compound, space group, case, functional, remark, result
intermetallic Nb3Au2, I4/mmm, "Nb-site La (La_Nb) (next to 5 Au and 9 Nb), 1 out of 15", DFT-HSE06, -, density of states within about 0.4 eV of the Fermi energy 0.538 states/eV per atom
CrMo3C2N2, P3m1, "neutral Mo-site vacancy (V_Mo) (next to 6 C), 32 atoms per supercell", DFT-HSE06, -, density of states within about 0.4 eV of the Fermi energy 0.202 states/eV per atom
ruthenium bismuth oxide (RuBi2O6), C2/m, "Bi-site Te (Te_Bi) (8-fold site), 1 out of 8", SOGGA, -, density of states within about 0.4 eV of the Fermi energy 0.362 states/eV per atom
barium gold silver silicide (Ba2Au4AgSi3), P-4m2, "neutral Ba-site vacancy (V_Ba), 30 atoms per supercell", TM, -, density of states within about 0.4 eV of the Fermi energy 0.441 states/eV per atom
intermetallic WRh3, P63/mmc, "W-site vanadium, 1 out of 6", DFT-r2SCAN, -, density of states within about 0.4 eV of the Fermi energy 0.687 states/eV per atom
NbNi2Te2Se, P-1, -, DFT-r2SCAN, -, density of states within about 0.4 eV of the Fermi energy 0.555 states/eV per atom
titanium zinc oxide (Ti3ZnO), Cmcm, "neutral Ti-site vacancy (V_Ti) (site 1 of 2), 30 atoms per supercell", DFT-r2SCAN, -, density of states within about 0.4 eV of the Fermi energy 0.672 states/eV per atom
barium rhodium boride (Ba3Rh7B2), C2/m, "neutral Ba-site vacancy (V_Ba) (20-fold site), 36 atoms per supercell", DFT-PBEsol, -, density of states within about 0.4 eV of the Fermi energy 0.969 states/eV per atom
Sn7Ge2Si5, R3m, -, GAM, -, density of states within about 0.4 eV of the Fermi energy 0.091 states/eV per atom
L21 MnCo2Ge, -, "Ge-site Cu (Cu_Ge), 1 out of 8", DFT-r2SCAN, -, density of states within about 0.4 eV of the Fermi energy 0.470 states/eV per atom; spin polarization near the Fermi level 20.79 %; net magnetic moment of the simulation cell (spin only) 42.05 μB; largest local spin magnetic moment μ_spin 3.254 μB
intermetallic W4Ir3RhNi16, P-43m, -, DFT-r2SCAN, -, density of states within about 0.4 eV of the Fermi energy 0.999 states/eV per atom; ΔE_mix vs. F-43m WRhNi4 and F-43m WIrNi4 0.332 meV per atom
intermetallic La12AgAl3, P4/mmm, -, DFT-r2SCAN, -, density of states within about 0.4 eV of the Fermi energy 1.184 states/eV per atom
niobium vanadium silicide (Nb4VSi3), C2/c, "neutral Si-site vacancy (v_Si) (next to 8 Nb and 2 Si), 32 atoms per supercell", DFT-PBEsol, -, density of states within about 0.4 eV of the Fermi energy 0.645 states/eV per atom
Hf2S, P63/mmc, "Au substituting for Hf, 1 in 16", DFT (LDA), -, density of states within about 0.4 eV of the Fermi energy 0.483 states/eV per atom
palladium telluride (PdTe2), Pnma, -, N12, -, density of states within about 0.4 eV of the Fermi energy 0.463 states/eV per atom
ZrRhAs, P31m, "neutral Rh-on-Zr antisite, 27-atom cell", DFT-r2SCAN, -, density of states within about 0.4 eV of the Fermi energy 0.520 states/eV per atom
intermetallic ScAgGa, P-6m2, -, r²SCAN-L, -, density of states within about 0.4 eV of the Fermi energy 0.608 states/eV per atom
barium lanthanum palladium arsenide (BaLaPd2As2), P-3m1, "neutral Pd-site vacancy (V_Pd), 24 atoms per supercell", DFT-PBEsol, -, density of states within about 0.4 eV of the Fermi energy 0.371 states/eV per atom
lanthanum yttrium aluminum carbide (LaY2AlC), P2/m, "La-site Ba (Ba_La), 1 out of 6", WC, -, density of states within about 0.4 eV of the Fermi energy 0.667 states/eV per atom
intermetallic Pt2CuAl5, Cmmm, -, DFT-r2SCAN, -, density of states within about 0.4 eV of the Fermi energy 0.309 states/eV per atom
palladium nickel nitride (PdNi3N), Cm, "neutral N-site vacancy (V_N) (4-fold site), 30 atoms per supercell", DFT-r2SCAN, "doubtful: the average over energy may be far from the value at the Fermi level itself, and can even change the other way", density of states within about 0.4 eV of the Fermi energy 1.221 states/eV per atom
yttrium zirconium phosphide (Y2ZrP3), I4/mmm, "neutral Zr self-interstitial (Zr_i), 30 atoms per supercell", DFT (LDA), "doubtful: the average over energy may be far from the value at the Fermi level itself, and can even change the other way", density of states within about 0.4 eV of the Fermi energy 0.327 states/eV per atom
lanthanum cobalt boride (LaCo2B2), I4/mmm, -, DFT (LDA), -, density of states within about 0.4 eV of the Fermi energy 0.443 states/eV per atom
calcium platinum palladium phosphide (Ca2Pt2Pd2P3), I-4m2, -, rev-vdW-DF2, -, density of states within about 0.4 eV of the Fermi energy 0.392 states/eV per atom